We ran rev-vdW-DF2 on the band of the Si-H stretch of SiH bonded to three Si (2 modes per cell) at the reacting site before the step O-H* + MoO2Cl2 → O-MoO2Cl* + HCl on Si(100)-2×1 saturated with one OH and one H per dimer (OH groups aligned on one side of the row) (1.2 nm² cell) (remark: not checked against measurements) and found that its infrared intensity (per cell, field normal to the surface) is 35 km/mol.

We ran GGA-PBEsol on the band of the antisymmetric C-H stretch of CH3 bonded to Si (11 modes per cell) on amorphous SiO2 with 4.1 Si-CH3 per nm² (1.5 nm² cell) (remark: not checked against measurements; one small patch, and a learned potential made the glass) and found that its infrared intensity (per cell, field normal to the surface) is 4.0 km/mol.